Simulation summary

Task: estimate the HSE06-D3(BJ)//r²SCAN+rVV10 with a CCSD(T) cluster correction result for the reaction SiH3CH3(g) → SiH3* + CH3* (dissociative adsorption) at the two atoms of one dimer (bare Si and bare Si) on otherwise H-covered Si(001)-2×1 (2.36 nm² cell) (remark: not checked against measurements).
Answer: binding energy before reaction (negative if bound) -0.44 eV and reaction energy relative to the separated reactants -2.37 eV

Task: estimate the RPBE//r²SCAN+rVV10 result for the etch step (*O)3SiF + HF(g) → (*O)2SiF2 + *OH (HF breaking the Si-O back bond) on α-cristobalite SiO2(101) with a single-silanol density of 4.9 × 10^14 cm⁻² (1.63 nm² cell) (remark: not checked against measurements).
Answer: initial-state adsorption energy E_ads (negative values indicate binding) -0.36 eV, reaction energy from the separated reactants to the product 0.72 eV and reaction energy from the separated reactants to the product, at the best site found -0.06 eV

Task: estimate the ωB97M-V//r²SCAN+rVV10 result for the reaction SnH4(g) → SnH3* + H* (dissociative adsorption) at the two atoms of one dimer (bare Ge and bare Ge) on H/Si(001)-(2×1), H-covered everywhere but the reaction site (2.36 nm² cell) (remark: not checked against measurements).
Answer: binding energy before reaction (negative if bound) -0.54 eV and reaction energy relative to the separated reactants -2.31 eV

Task: estimate the rev-vdW-DF2//r²SCAN+rVV10 result for the etch step HF(g) → F (on 1 Ga) + H (on 1 O) (HF splitting its H-F bond, starting over Ga and O) on amorphous InGaZnO4 surface with 6.9 OH nm⁻² (1.16 nm² cell) (remark: not checked against measurements; one patch of a glass that a learned potential made; the surface is metastable, as it has a lower form).
Answer: initial-state adsorption energy E_ads (negative values indicate binding) -0.77 eV and reaction energy from the separated reactants to the product -0.76 eV

Q: What does r²SCAN+rVV10 give for the etch step (*Ge)GeCl3 + HCl(g) → *GeH + GeCl4(g) (HCl breaking the last Ge-Ge back bond; once the site has reacted with 2 HCl) on Ge(111) covered by 1 ML Cl (one per top Ge atom) (1.25 nm² cell) (remark: not checked against measurements; includes the strain of a crowded layer)?
A: The initial-state adsorption energy E_ads (negative values indicate binding) is -0.18 eV.

Task: estimate the HSE06-D3(BJ)//r²SCAN+rVV10 with a CCSD(T) cluster correction result for the reaction N-H* + SiH2Cl2 → N-SiHCl2* + H2 (first ligand exchange) on β-Si3N4(0001) with 6.0 NH2 and 6.0 NH per nm² (1.50 nm² cell) (remark: not checked against measurements).
Answer: initial-state adsorption energy ΔE_ads (negative if energetically favourable) -0.62 eV

Task: estimate the RPBE//r²SCAN+rVV10 result for the reaction PH3(g) → PH2* + H* (dissociative adsorption; PH2 goes to the Ge atom and H to the Sn atom) at the two atoms of one dimer (bare Ge and bare Sn) on clean germanium (001) surface with a 2×1 reconstruction (2.56 nm² cell) (remark: not checked against measurements).
Answer: binding energy before reaction (negative if bound) -0.42 eV and reaction energy relative to the separated reactants -0.46 eV

Q: What does rev-vdW-DF2//r²SCAN+rVV10 give for the etch step CH3Cl(g) → CH3 (on 1 O) + Cl (on 1 Hf) (CH3Cl breaking its C-Cl bond) on bare amorphous HfO2 (1.19 nm² cell) (remark: not checked against measurements; one patch of a glass that a learned potential made)?
A: The initial-state adsorption energy E_ads (negative values indicate binding) is -0.93 eV and the reaction energy from the separated reactants to the product is -1.51 eV.